Simulation summary

| formula | case | functional | remark | result |
|---|---|---|---|---|
| B- and P-doped silica glass with B:P:Si = 3:2:14 (simulated as Si28B6P4O75) | reaction P=O + HF → P(F)-OH of one molecule with one P=O bond, at one 1.45 Å bond picked for a low transition state, with the attacked P bonded to 4 O, and the double bond's O to 1 P, in the product | r2SCAN+rVV10 | the glass is a bond-switching model | Bader charge of the attacked P 3.80 e; Bader charge of the double bond's O -1.39 e; Bader charge of the molecule's F -0.83 e; Bader charge of the transferred H 0.67 e |
| phosphosilicate glass (P/Si molar ratio 0.125, simulated as Si32P4O74) | reaction P-O + NH3 → P-NH2 + H-O of one molecule with one P-O bond, unreacted host alone, at one 1.59 Å bond selected for a low saddle-point energy, between the attacked P (bonded to 4 O) and the leaving O (bonded to 2 P, bond angle 132°) | r2SCAN+rVV10 | the glass is a bond-switching model | Bader charge of the attacked P 3.75 e; Bader charge of the leaving O -1.55 e |